Simulation summary

We ran optB88-vdW//rev-vdW-DF2 on the reaction Mo(N(CH3)2)2* + O* → Mo(CH3NCH2)(N(CH3)2)* + OH* on Mo(110) (remark: the same calculation in rev-vdW-DF2 missed its lab check) and found that its activation barrier with respect to the separately adsorbed reactants is 1.65 eV.
We ran RPBE//rev-vdW-DF2 on the surface reaction CCHCHCHC(C)CHC(ads) + O(ads) → CCHC(C)CHCCHC(ads) + OH(ads) on Ru(10-11) and found that its activation barrier with respect to the separately adsorbed reactants is 1.53 eV.
When the reaction Ni(iPr-amd)* + H* → Ni* + HiPr-amd* on Si-terminated NiSi2(111) (HiPr-amd: N,N'-diisopropylacetamidine, iPr-amd: N,N'-diisopropylacetamidinate) is calculated with optB88-vdW//rev-vdW-DF2 (remark: the same calculation in rev-vdW-DF2 missed its lab check; a much lower path may exist), the activation barrier with respect to the separately adsorbed reactants is 1.68 eV.
We ran rev-vdW-DF2 on the reaction Rh(Cp)* + H* → Rh* + CpH* on Rh(111) (remark: this method missed its lab check; the path may rise further; a lower path, on which other bonds change too, may exist; only an estimate, as no saddle converged) and found that its activation barrier with respect to the separately adsorbed reactants is 1.72 eV.
When the surface reaction CCHCH2CCCH2CH2CO(ads) + O(ads) → CCHCHCCCH2CH2CO(ads) + OH(ads) on Ir(211) is calculated with r²SCAN+rVV10//rev-vdW-DF2 (remark: the same calculation in rev-vdW-DF2 missed its lab check), the activation barrier with respect to the separately adsorbed reactants is 1.39 eV.
We ran rev-vdW-DF2 on the elementary step AlH(CH3)2Cl* + ScCl2* → AlH(CH3)Cl* + Sc(CH3)Cl2* on Al/Sc-terminated Al3Sc(111) (remark: this method missed its lab check; the saddle is only one stage's, and another may be higher; the barrier may be too low, as DFT didn't follow the whole path; DFT didn't follow the whole path) and found that its activation barrier with respect to the separately adsorbed reactants is 0.36 eV.
We ran RPBE//rev-vdW-DF2 on the reaction SiCl* + H* → HCl* + Si* on Co/Si-terminated CoSi(100) and found that its activation barrier with respect to the separately adsorbed reactants is 1.06 eV.
We ran rev-vdW-DF2 on the reaction Ti(CH3CH(CH3)O)3(NH2)* + H* → Ti(CH3CH(CH3)O)2(NH2)* + CH3CH(CH3)OH* on N/Ti-terminated TiN(100) (remark: this method missed its lab check; the saddle is only one stage's, and another may be higher; DFT didn't follow the whole path) and found that its activation barrier with respect to the separately adsorbed reactants is 1.85 eV.
When the Si3H8(a) + Cl(a) → SiH3SiH2SiH2(a) + HCl(a) reaction on the Si-terminated (10-11) slab of hexagonal MoSi2 is calculated with optB88-vdW//rev-vdW-DF2 (remark: the same calculation in rev-vdW-DF2 missed its lab check; a lower path, on which other bonds change too, may exist), the activation barrier with respect to the separately adsorbed reactants is 1.83 eV.
When the reaction Nb(CH3)3Cl2* + H* → Nb(CH3)2Cl2* + CH4* on Si-terminated NbSi2(10-12) is calculated with optB88-vdW//rev-vdW-DF2 (remark: the same calculation in rev-vdW-DF2 missed its lab check), the activation barrier with respect to the separately adsorbed reactants is 0.81 eV.
We ran r²SCAN+rVV10//rev-vdW-DF2 on the reaction Ni(Cp)* + H* → Ni* + CpH* on Ni/Si-terminated NiSi(111) (remark: the same calculation in rev-vdW-DF2 missed its lab check; the saddle is only one stage's, and another may be higher; DFT didn't follow the whole path) and found that its activation barrier with respect to the separately adsorbed reactants is 1.72 eV.
We ran optB88-vdW//rev-vdW-DF2 on the surface reaction C2H5(ads) + O(ads) → CH3CH(ads) + OH(ads) on W(110) (remark: the same calculation in rev-vdW-DF2 missed its lab check) and found that its activation barrier with respect to the separately adsorbed reactants is 1.41 eV.
We ran optB88-vdW//rev-vdW-DF2 on the reaction H2O* + O* → 2 OH* on Al-terminated γ-TiAl(110) (remark: the same calculation in rev-vdW-DF2 missed its lab check; the top lies below the separated reactants or products) and found that its activation barrier with respect to the separately adsorbed reactants is -0.07 eV.
We ran r²SCAN+rVV10//rev-vdW-DF2 on the H2* + Cl* → HCl* + H* step on the Si-terminated (111) facet of CoSi2 (remark: the same calculation in rev-vdW-DF2 missed its lab check) and found that its activation barrier with respect to the separately adsorbed reactants is 1.16 eV.
When the reaction CH2NC(CH3)NC* + O* → CHNC(CH3)NC* + OH* on Co(0001) is calculated with rev-vdW-DF2 (remark: this method missed its lab check), the activation barrier with respect to the separately adsorbed reactants is 1.03 eV.
We ran rev-vdW-DF2 on the elementary step *AlCl + *H → *Al + *HCl on the Al-terminated (110) surface of Al3Ti (remark: this method missed its lab check) and found that its activation barrier with respect to the separately adsorbed reactants is 1.96 eV.